Crystal & Space group & Case & Functional & Result \\
\hline
ordered Mg0.125Cd0.25Zn0.625O & P3m1 & - & PBEsol & bulk modulus 127 GPa \\
GaBNP & P3m1 & (10-10)-plane biaxial strain: -3% & r2SCAN & average volume per atom 11.2 Å^3/atom \\